DFT results

Q: What does DFT (PBEsol) give for Sr₄BaO₅ (No. 87)?
A: The calculated band gap is 2.47 eV.

Task: estimate the hybrid DFT (HSE06) result for Na₂MoF₆ (No. 162) (+0.75% equibiaxial strain in (10-10)).
Answer: calculated band gap 2.27 eV

Task: estimate the mBEEF result for TiCo₂As₂ (No. 164) (under uniaxial strain of +1% in the [1-100] direction).
Answer: calculated band gap 0.00 eV

Q: What does hybrid DFT (HSE06) give for GaAl₄As₂Sb₃ (No. 119) (-1.5% equibiaxial strain in (001))?
A: The calculated band gap is 1.57 eV.

Q: What does hybrid DFT (HSE06) give for Ru₃Ga₂B₂ (No. 65) (lattice fixed to that of Ru₃Al₂B₂)?
A: The calculated band gap is 0.00 eV.

Q: What does r²SCANh give for Li₃NbS₂Se₂ (No. 35) (-0.8% equibiaxial strain in (100))?
A: The calculated band gap is 3.43 eV.

Task: estimate the HSE06+D3(BJ) result for SiH₄ (No. 15) (pressure: 2 GPa).
Answer: calculated band gap 6.28 eV

Q: What does hybrid DFT (HSE06) give for Na₃BrI₂ (No. 8)?
A: The calculated band gap is 4.69 eV.

Task: estimate the hybrid DFT (HSE06) result for Cd₄Zn₂S₃Te₃ (No. 156).
Answer: calculated band gap 1.00 eV

Task: estimate the WC result for La₄Co₂ZnCd₂ (No. 6).
Answer: calculated band gap 0.00 eV

Task: estimate the DFT (PBEsol) result for Ta₅NbC₃ (No. 157) (lattice fixed to that of Hf₅NbC₃).
Answer: calculated band gap 0.00 eV

Q: What does hybrid DFT (HSE06) give for BaYAgTe₃ (No. 63)?
A: The calculated band gap is 1.25 eV.